First-principles data

| formula | space group | method | main peak of electron energy loss by TDDFT [eV] |
|---|---|---|---|
| MoTiN<sub>2</sub> | P6<sub>3</sub>/mmc, hexagonal | time-dependent r2SCAN | 27.0 |
| CrNaP<sub>2</sub>S<sub>6</sub> | P2<sub>1</sub>/c, monoclinic | time-dependent r2SCAN | 19.8 |
| InCr4S8 | F-43m | time-dependent r2SCAN | 21.2 |
| Al<sub>2</sub>Cu<sub>2</sub>SeS<sub>3</sub> | C2, monoclinic | time-dependent r2SCAN | 18.8 |